DFT results

We ran SevenNet-l3i5 (machine-learned potential) on monoclinic Li<sub>2</sub>ZnSiS<sub>4</sub> (C2, monoclinic) and found that its cell volume per atom is 20 Å³/atom.
We ran PET-MAD-S 1.6+D3(BJ) (machine-learned potential) on a nanosheet of monoclinic Sn<sub>2</sub>Mo<sub>2</sub>S<sub>5</sub>Se<sub>3</sub> (Cm, monoclinic) (2 layers) and found that its cleaving energy is 0.4 J/m^2.
We ran HSE06 hybrid DFT on the (11-20) face of hexagonal intermetallic SrMgZn (P-6m2, hexagonal) (12.0 Å film) (remark: doubtful: it includes the strain energy of another functional's geometry) and found that its surface energy γ is 0.6 J/m^2.
We ran r²SCAN+D3(BJ) on neutral antisite Si on the Ru sublattice (SiRu) (12-fold site) in cubic zirconium ruthenium silicide (Zr<sub>4</sub>Ru<sub>7</sub>Si<sub>6</sub>) (Im-3m, cubic) (34-atom cell) and found that its density of states N(E) averaged over approximately E<sub>F</sub> ± 0.4 eV is 0.464 states/eV per atom.
We ran MACE-MPA-0+D3(BJ) (machine-learned potential) on tetragonal strontium calcium oxide (Sr<sub>4</sub>CaO<sub>5</sub>) (I4/m, tetragonal) and found that its polycrystalline shear modulus in the Voigt-Reuss-Hill approximation is 63.36 GPa, its Young's modulus (Voigt–Reuss–Hill average) is 155.0 GPa, its elastic constant C<sub>11</sub> is 185.0 GPa, its elastic constant C<sub>12</sub> is 50.55 GPa, its elastic constant C<sub>13</sub> is 44.66 GPa and its elastic constant C<sub>33</sub> is 189.8 GPa.
When monoclinic molybdenum indium oxide (MoInO<sub>4</sub>) (P2<sub>1</sub>/c, monoclinic) is calculated with r2SCAN meta-GGA, the net magnetic moment μ is 0.2 μ_B/atom.
We ran AM05 on a neutral vacant Ta site (VTa) in orthorhombic gallium tantalum oxide (GaTaO<sub>4</sub>) (Pnc2, orthorhombic) (24-atom cell) and found that its total magnetic moment per cell is 5 μB and its maximum atom-resolved spin moment is 0.947 μB.
We ran r2SCAN meta-GGA on Ge substituting for Fe in Fe2O3 (R-3c) (1 in 16) and found that its unit cell dimension a is 5.062 Å, its c lattice constant is 13.70 Å, its average distance from the dopant site to its 6 nearest neighbors is 1.923 Å and its relative variation of the volume per atom is 17.25 %.
We ran r2SCAN meta-GGA on substitutional Zr on the W site (ZrW) in tetragonal intermetallic TaW<sub>2</sub>Mo<sub>5</sub> (I4/mmm, tetragonal) (1 in 8) and found that its density of states N(E) averaged over approximately E<sub>F</sub> ± 0.4 eV is 0.458 states/eV per atom.
When the (010) face of orthorhombic ScHf<sub>2</sub>NiCu<sub>2</sub>Al<sub>3</sub> (Amm2, orthorhombic) (16.7 Å film) is calculated with HSE06 hybrid DFT, the density of states N(E) averaged over approximately E<sub>F</sub> ± 0.2 eV is 0.461 states/eV per atom.
We ran RPA@r²SCAN on monoclinic magnesium mercury oxide (Mg<sub>5</sub>HgO<sub>6</sub>) (C2/m, monoclinic) and found that its E<sub>f</sub> is -2.5 eV per atom.
We ran vdW-DF-cx on a neutral Cr-on-Ca antisite in Ca2Cr3O8 (C2/m) (26-atom cell, from the pure elements) (remark: doubtful: it includes the strain energy of another functional's geometry) and found that its E<sub>form</sub> is 4.4 eV.